| Crystal | Symmetry | Method | Atomisation energy per atom calculated with diffusion QMC [eV per atom] | experiment |
|---|---|---|---|---|
| Sc2Se3 (scandium(III) selenide) | Fddd | diffusion Monte Carlo on cohesion (with LDA's fixed nodes) | 4.99 | cohesive energy 4.91 eV per atom (heats of formation) |
| PBr5 (phosphorus pentabromide) | F-43m | diffusion Monte Carlo on cohesion (with LDA's fixed nodes) | 1.94 | - |
| NaC4O3N2H4Br | C2/c | diffusion Monte Carlo on cohesion (with LDA's fixed nodes) | 4.79 | - |
| MgC2 (magnesium acetylide) | P42/mnm | diffusion Monte Carlo on cohesion (with LDA's fixed nodes) | 5.33 | - |
| Li3As (lithium arsenide) | P63/mmc | diffusion Monte Carlo on cohesion (with LDA's fixed nodes) | 2.75 | - |
| cubic strontium fluoride | - | diffusion Monte Carlo on cohesion (with LDA's fixed nodes) | 5.44 | cohesive energy 1534 kJ/mol (atomization energy of the solid, per formula unit) |
| Li2C2 (lithium carbide) | Immm | diffusion Monte Carlo on cohesion (with LDA's fixed nodes) | 4.72 | - |
| alpha-quartz silica | - | diffusion Monte Carlo on cohesion (with LDA's fixed nodes) | 6.50 | cohesive energy 1857 kJ/mol (α-quartz, 298 K, atomisation enthalpy at 25 °C) |
| hexagonal beryllium nitride | - | diffusion Monte Carlo on cohesion (with LDA's fixed nodes) | 5.16 | - |
| bridgmanite (magnesium metasilicate) | Pnma | diffusion Monte Carlo on cohesion (with LDA's fixed nodes) | 5.84 | - |
| Y2Ti2O7 (yttrium dititanate) | C2/m | diffusion Monte Carlo on cohesion (with LDA's fixed nodes) | 6.92 | - |
| AlCOSc | R-3m | diffusion Monte Carlo on cohesion (with LDA's fixed nodes) | 6.41 | - |